Relaxed structures from a DFT study of N on O's site near the interface of amorphous Al2O3 on amorphous InGa3Zn2O8

They can include metastable forms and reference structures, such as a clean host or a free molecule. Learned potentials proposed many of the starting structures, and made any amorphous part.

A periodic cell (Al52Ga30In10NO157Zn20, charge -1), relaxed in HSE06:
270
Lattice="11 0 0 0 11 0 0 0 25.3497" pbc="T T T"
Ga 8.346 3.957 0.223
O 7.847 9.355 0.207
O 0.253 9.891 0.268
In 2.502 3.89 0.407
O 5.569 7.185 0.649
Zn 7.514 0.298 0.711
Zn 3.568 0.649 0.665
Ga 9.556 9.082 0.925
Ga 5.515 5.246 0.953
Ga 3.428 7.334 0.985
O 3.659 5.462 1.096
O 8.916 5.514 1.131
O 5.758 3.179 1.185
In 10.952 6.193 1.233
O 1.492 7.711 1.168
O 2.934 2.272 1.642
O 8.94 2.881 1.6
Zn 10.881 2.857 1.646
O 0.288 0.975 1.736
O 3.249 10.084 1.725
Zn 1.397 9.69 1.895
O 8.935 10.54 2.132
O 6.234 0.322 2.188
O 0.714 4.46 2.281
O 9.836 7.802 2.318
Ga 6.005 2.077 2.595
O 5.961 5.533 2.775
Zn 8.253 6.396 2.768
O 3.911 7.798 2.757
O 7.21 7.985 3.125
Ga 10.228 0.384 3.154
Zn 8.649 3.662 3.31
Ga 2.801 1.981 3.428
Ga 5.576 7.288 3.415
Ga 3.811 9.816 3.444
In 7.242 9.995 3.488
O 0.327 9.84 3.589
O 4.613 2.503 3.819
O 7.255 2.414 3.898
Zn 4.756 4.573 3.912
O 0.888 6.719 3.853
Ga 1.212 4.784 4.015
Ga 10.665 8.076 3.962
O 2.85 0.313 4.109
O 9.948 1.861 4.28
O 8.637 5.244 4.321
Zn 2.761 7.082 4.302
O 5.376 9.637 4.38
O 1.706 2.899 4.524
O 3.026 5.157 4.524
O 8.63 10.672 4.915
O 2.89 8.875 5.011
Zn 1.567 10.326 5.106
Ga 8.248 1.508 5.203
O 5.019 7.12 5.198
Ga 5.432 2.423 5.528
O 5.86 4.207 5.555
O 9.992 8.027 5.641
O 0.453 4.673 5.732
Zn 10.593 2.933 5.917
O 6.567 1.073 6.016
Ga 4.52 8.768 5.992
In 7.764 5.063 6.245
In 2.374 3.814 6.417
O 8.663 2.825 6.516
Zn 4.842 5.741 6.574
Zn 10.772 6.331 6.558
O 4.004 2.407 6.706
In 9.125 9.614 6.706
O 0.567 10.32 6.702
O 4.489 10.393 6.97
O 7.115 9.2 7.213
O 0.936 2.447 7.43
Ga 6.252 10.801 7.35
O 9.317 5.577 7.484
O 1.272 7.125 7.485
O 3.354 5.113 7.602
N 6.4 5.887 7.716
Zn 1.56 0.596 7.764
O 4.187 8.026 7.821
Ga 0.837 8.803 7.814
O 8.927 0.289 8.084
Ga 4.455 1.979 8.422
In 8.086 2.208 8.522
O 10.104 8.924 8.536
O 6.142 1.198 8.638
Zn 2.831 6.657 8.658
In 6.23 7.767 8.717
Ga 3.879 9.758 8.676
O 3.189 0.782 8.911
O 2.044 9.591 8.905
Ga 5.739 4.827 9.145
Ga 0.451 2.715 9.222
Zn 8.898 5.068 9.249
O 9.742 3.17 9.544
O 7.3 3.894 9.494
O 4.548 3.361 9.618
O 5.523 9.71 9.571
O 0.314 0.866 9.741
Ga 9.661 10.917 9.779
O 1.653 3.953 9.866
O 4.898 6.262 10.033
Ga 9.508 7.942 9.972
O 7.774 7.462 10.088
Zn 1.984 0.074 10.388
O 10.06 6.253 10.406
Zn 6.33 0.233 10.525
O 8.258 0.972 10.569
O 2.084 6.943 10.625
Ga 3.153 3.383 10.819
O 9.874 9.492 11.043
In 0.757 5.413 11.173
O 3.019 9.801 11.358
O 2.513 1.797 11.562
In 9.151 2.599 11.646
Zn 7.904 6.321 11.756
Ga 4.508 6.36 11.811
Ga 2.233 8.277 11.912
O 0.009 3.535 12.005
O 5.381 1.01 12.06
O 3.596 4.67 12.074
O 8.301 4.477 12.219
Zn 3.721 0.172 12.532
O 6.14 6.867 12.493
Ga 1.123 1.594 12.827
O 10.34 1.121 12.863
Ga 9.906 9.109 12.881
O 3.535 7.463 12.994
O 8.563 7.841 13.023
O 0.685 8.336 13.042
O 0.626 5.651 13.299
Ga 6.231 1.852 13.414
O 2.02 0.109 13.532
O 8.068 2.109 13.636
Ga 6.8 8.231 13.576
O 6.035 3.661 13.693
Al 0.073 4.057 13.71
Zn 4.16 4.133 13.796
O 6.606 10.023 13.808
Al 7.864 4.08 13.869
O 1.317 2.877 14.104
Al 0.737 7.053 14.3
O 9.757 10.034 14.466
Ga 9.488 0.954 14.598
O 9.583 4.024 14.645
O 7.544 5.591 14.838
Al 3.782 7.495 14.837
O 4.255 5.705 15.043
O 5.554 1.355 15.123
O 5.818 7.613 15.125
O 3.416 9.3 15.1
Al 2.06 10.484 15.154
O 2.136 6.775 15.275
Al 6.521 10.84 15.332
O 10.382 7.282 15.37
O 3.349 3.43 15.521
Al 5.923 5.793 15.648
Al 8.818 6.495 15.763
O 8.107 0.382 15.924
O 10.59 1.905 15.925
Al 1.495 2.518 15.868
Al 2.61 5.124 15.907
Al 10.008 8.999 15.969
O 0.741 9.658 16.047
O 2.343 0.967 16.056
O 8.321 8.217 16.113
Al 4.85 2.693 16.178
O 0.918 4.285 16.157
Al 9.896 3.567 16.423
O 5.88 4.122 16.498
O 5.795 9.805 16.534
Al 4.129 9.363 16.74
Al 6.648 8.215 16.757
O 8.18 2.875 16.973
O 9.068 5.183 16.962
O 4.119 7.655 17.02
O 6.762 6.373 17.198
Al 7.4 4.422 17.376
Al 8.066 1.213 17.49
O 2.735 5.317 17.646
O 2.973 10.205 17.642
O 4.417 1.939 17.67
O 1.652 2.529 17.822
Al 1.229 9.626 17.777
Al 2.787 1.028 17.928
O 10.284 9.117 18.095
O 10.412 3.464 18.233
Al 1.267 4.352 18.23
Al 2.966 6.99 18.168
O 1.501 7.964 18.242
O 6.642 0.612 18.343
O 9.47 0.818 18.488
O 6.938 8.533 18.484
O 0.989 0.198 18.6
Al 0.034 1.804 18.553
O 0.214 5.746 18.574
Al 9.57 5.068 18.961
Al 7.346 6.831 18.951
Al 10.851 7.439 18.956
O 7.604 4.786 19.097
O 9.092 6.873 19.097
Al 5.244 1.543 19.218
Al 9.565 10.25 19.338
Al 6.475 10.054 19.411
O 4.81 9.355 19.643
O 3.509 0.927 19.67
O 3.558 6.816 19.799
O 1.944 4.263 20.041
O 6.064 2.905 20.132
O 6.051 6.438 20.102
O 8.073 10.09 20.221
O 0.56 1.883 20.269
Al 1.073 0.142 20.485
Al 6.23 4.695 20.526
O 5.823 0.459 20.63
Al 4.997 7.834 20.642
O 2.188 9.738 20.587
O 9.873 4.708 20.681
O 0.285 7.492 20.674
Al 3.862 10.457 20.677
Al 3.019 5.484 20.798
O 10.534 10.307 20.774
Al 1.386 3.054 21.221
O 4.443 4.577 21.365
Al 6.666 1.818 21.486
Al 0.139 5.824 21.534
Al 1.82 8.146 21.533
O 6.351 8.614 21.568
O 1.899 6.248 21.922
O 3.68 8.234 21.884
Al 7.707 9.586 21.883
O 8.336 2.349 21.982
O 7.265 4.874 22.032
Al 8.955 4.224 22.148
O 2.751 2.447 22.237
O 1.09 0.381 22.277
O 0.495 3.987 22.391
O 3.994 10.946 22.473
Al 4.203 3.377 22.646
Al 10.711 10.168 22.592
O 9.182 9.056 22.714
O 7.192 0.103 22.844
O 5.696 2.447 22.839
O 9.865 6.038 22.759
Al 2.554 0.826 23.037
O 0.894 8.815 23.033
Al 6.636 5.769 23.433
O 5.073 6.402 23.355
Al 8.515 1.361 23.47
Al 9.318 7.473 23.541
Al 4.278 7.915 23.482
Al 5.456 10.817 23.505
O 10.015 0.472 23.865
O 9.306 3.783 23.943
O 7.643 7.113 24.013
Al 0.074 3.965 24.063
O 5.455 9.152 24.112
O 4.084 3.474 24.402
O 2.949 8.022 24.63
O 2.13 0.546 24.686
Al 5.742 2.587 24.765
O 6.671 4.595 24.825
Al 1.115 8.386 24.779
O 5.151 0.856 24.892
O 7.562 1.897 24.866
O 0.95 5.151 24.998
O 10.326 7.704 24.981
Al 6.637 8.194 25.037
O 0.535 2.584 25.058
Al 0.421 0.744 25.22

A periodic cell (Al52Ga30In10O158Zn20), relaxed in r2SCAN:
270
Lattice="11 0 0 0 11 0 0 0 25.3497" pbc="T T T"
Ga 8.543 3.85 0.051
O 0.397 9.989 0.198
O 7.966 9.168 0.327
In 2.679 3.999 0.402
Zn 3.703 0.863 0.735
Ga 9.701 9.144 0.809
O 9.158 5.351 0.992
O 6.516 6.79 1.034
Zn 8.145 1 1.091
Ga 3.329 7.339 1.15
Ga 5.702 5.126 1.24
O 3.87 5.571 1.181
In 0.071 6.232 1.232
O 5.862 3.227 1.295
O 1.546 7.854 1.304
O 9.191 2.717 1.429
Zn 0.238 2.932 1.619
O 0.485 1.017 1.731
O 3.02 2.426 1.751
Zn 1.446 10.004 1.859
O 3.275 10.383 1.876
O 9.183 10.597 2.061
O 9.898 7.843 2.226
O 6.667 0.651 2.28
Zn 8.22 6.588 2.289
O 0.8 4.588 2.397
O 4.287 8.007 2.6
Ga 6.051 2.277 2.846
Zn 9.151 3.655 3.088
Ga 10.39 0.445 3.185
O 5.976 5.337 3.196
In 7.378 9.953 3.218
O 7.276 7.952 3.421
Ga 3.874 9.716 3.424
Ga 2.951 2.078 3.536
Ga 5.637 7.12 3.476
O 0.506 9.948 3.667
Ga 10.785 8.185 3.797
O 7.463 2.832 3.948
O 8.865 5.362 3.888
O 1.061 6.887 3.954
O 10.005 1.977 4.141
O 4.733 2.2 4.086
Ga 1.332 4.97 4.138
O 5.467 10.108 4.312
O 3.019 0.412 4.467
O 1.792 3.069 4.519
O 8.708 10.754 4.761
In 7.133 4.766 4.921
O 3.196 8.876 5.04
Ga 8.18 1.511 5.122
O 2.958 5.382 5.195
O 9.826 8.043 5.316
Zn 1.752 10.211 5.283
O 5.361 7.185 5.371
Ga 4.704 0.91 5.527
Zn 2.299 7.213 5.452
Zn 9.806 6.123 5.608
O 0.2 4.8 5.654
Zn 10.568 2.994 5.754
Ga 5.087 8.988 5.814
O 6.551 1.071 6.102
O 5.811 4.059 6.303
Zn 4.607 5.637 6.414
O 8.779 2.607 6.512
In 2.437 3.734 6.476
In 9.023 9.547 6.501
O 8.182 5.763 6.642
O 3.697 2.05 6.742
O 6.877 9.054 6.719
O 0.591 10.171 6.804
O 4.644 10.423 6.926
Zn 6.964 7.183 7.165
O 0.815 2.572 7.301
O 1.615 7.349 7.252
In 6.937 2.751 7.485
Zn 1.198 0.717 7.699
Ga 6.408 10.637 7.773
O 3.402 4.882 7.962
O 9.876 8.332 8.046
Ga 0.675 8.679 7.989
O 5.537 6.268 8.096
O 8.312 10.843 8.084
Ga 4.066 1.7 8.479
O 5.866 1.304 8.645
Zn 8.221 5.363 8.567
Zn 2.704 6.572 8.623
O 2.813 0.372 8.879
Ga 10.996 2.919 8.959
Ga 5.043 4.714 9.107
O 3.821 8.07 9.139
O 6.881 4.003 9.217
O 7.645 7.219 9.202
O 10.793 1.069 9.253
O 9.663 4.158 9.26
Ga 3.78 9.835 9.425
O 5.696 9.935 9.56
Ga 9.169 0.213 9.711
O 4.148 3.041 9.737
Ga 9.192 8.072 9.718
O 0.995 9.154 9.743
O 1.334 3.797 9.87
In 5.727 7.639 10.007
Zn 1.234 0.026 10.406
Zn 6.213 0.633 10.547
O 1.838 6.531 10.504
O 8.015 1.36 10.559
O 4.85 5.758 10.629
O 9.124 9.632 10.69
O 9.723 6.741 10.835
Ga 2.711 3.092 10.898
In 8.392 3.344 10.888
In 0.083 5.218 10.878
O 3.046 9.816 11.157
Ga 1.844 8.345 11.316
O 2.224 1.464 11.515
Ga 3.316 5.954 11.554
O 10.332 3.312 11.777
O 10.885 0.064 11.897
O 6.408 7.813 11.99
O 5.228 1.087 12.108
Zn 8.131 6.716 12.107
O 3.045 4.284 12.255
O 8.028 4.799 12.269
Zn 3.653 0.106 12.473
Ga 9.975 9.527 12.496
O 3.133 7.45 12.58
O 0.521 8.29 12.69
Ga 1.03 1.036 12.918
O 0.382 5.373 12.996
O 8.675 8.334 13.185
Al 10.737 3.784 13.426
Ga 6.274 1.606 13.533
Ga 6.87 8.75 13.526
O 6.093 3.492 13.629
O 8.115 1.99 13.733
Zn 4.36 4.232 13.676
O 2.171 10.827 13.678
Al 0.599 6.873 13.825
Al 7.786 4.084 13.889
O 0.826 2.48 13.983
O 6.53 10.514 13.991
Al 3.489 7.375 14.311
O 9.877 10.366 14.305
O 4.591 6.02 14.484
O 9.462 3.949 14.624
O 7.561 5.646 14.837
Ga 9.198 1.002 14.889
O 2.023 6.5 14.868
O 10.384 7.206 15.021
O 3.455 9.001 15.021
O 6.281 7.902 15.114
O 5.479 1.534 15.315
O 3.326 3.637 15.346
Al 10.113 8.983 15.438
Al 2.207 10.341 15.371
Al 5.95 6.132 15.608
Al 6.349 0.051 15.665
Al 8.868 6.543 15.748
Al 1.199 2.373 15.811
Al 2.255 5.003 15.815
O 2.273 1.006 16.014
O 0.71 4.137 15.987
O 0.699 9.556 16.044
O 10.422 1.851 16.1
O 8.017 0.343 16.187
Al 4.757 2.948 16.207
O 8.655 8.332 16.21
Al 9.87 3.631 16.437
O 5.802 4.394 16.493
Al 4.18 9.037 16.657
O 5.742 9.803 16.69
Al 6.966 8.418 16.758
O 8.113 2.944 17.002
O 9.144 5.24 16.953
O 4.273 7.374 17.052
O 6.97 6.544 17.182
Al 7.395 4.562 17.325
O 2.94 10.095 17.29
O 2.58 5.251 17.522
Al 8.091 1.319 17.669
O 4.333 2.101 17.684
O 1.589 2.525 17.795
Al 1.149 9.52 17.809
Al 2.758 1.012 17.858
Al 3.029 6.847 18.157
O 1.592 7.864 18.225
O 10.387 3.456 18.311
O 6.614 0.686 18.405
Al 1.31 4.272 18.406
O 7.166 8.675 18.513
O 10.472 9.097 18.5
O 1.109 0.172 18.58
O 9.48 0.822 18.646
Al 0.049 1.78 18.608
O 0.289 5.673 18.797
Al 7.456 6.938 18.956
O 7.652 4.769 19.084
Al 9.595 5.033 19.072
Al 10.935 7.42 19.098
Al 5.188 1.594 19.193
O 9.173 6.836 19.214
Al 6.538 10.113 19.449
Al 9.598 10.241 19.515
O 3.537 0.819 19.591
O 4.935 9.302 19.719
O 3.658 6.734 19.779
O 2.182 4.158 20.048
O 6.043 2.918 20.136
O 6.162 6.47 20.079
O 0.694 1.861 20.287
O 8.081 10.132 20.387
Al 1.218 0.106 20.506
Al 6.321 4.717 20.491
O 2.333 9.684 20.644
O 5.771 0.46 20.664
Al 5.094 7.796 20.703
Al 4.013 10.452 20.739
O 9.9 4.67 20.825
Al 3.155 5.452 20.834
O 0.375 7.455 20.808
O 10.63 10.394 20.89
Al 1.609 2.957 21.252
Al 6.625 1.8 21.466
O 4.604 4.667 21.483
Al 0.313 5.738 21.591
Al 1.946 8.097 21.604
O 6.422 8.483 21.75
O 8.344 2.164 21.907
O 2.059 6.215 21.942
O 7.341 4.799 22.008
O 3.812 8.086 21.981
Al 7.783 9.471 22.013
Al 8.905 3.911 22.061
O 3.01 2.36 22.202
O 1.288 0.387 22.317
O 0.813 3.988 22.37
Al 10.864 10.177 22.649
O 4.163 10.809 22.607
Al 4.345 3.397 22.695
O 9.341 9 22.758
O 5.812 2.45 22.873
O 7.258 10.955 22.987
Al 2.763 0.792 23.091
O 10.397 5.98 23.073
O 1.07 8.84 23.079
Al 8.55 1.205 23.442
Al 6.795 5.656 23.488
Al 9.567 7.41 23.563
Al 4.414 7.882 23.602
Al 5.591 10.699 23.749
O 9.459 3.711 23.762
O 5.306 6.431 23.789
O 10.132 0.494 23.854
O 7.894 6.974 23.938
Al 0.179 4.262 23.964
O 4.218 3.506 24.445
O 5.581 9.031 24.381
O 2.28 0.685 24.745
O 3.061 8.014 24.748
O 7.707 1.942 24.811
Al 5.902 2.637 24.791
O 6.833 4.395 24.768
Al 1.254 8.448 24.822
O 5.255 0.922 24.968
O 0.633 2.755 25.019
O 1.186 5.276 25.042
O 10.518 7.747 25.015
Al 0.544 0.89 25.148
Al 6.873 7.955 25.084
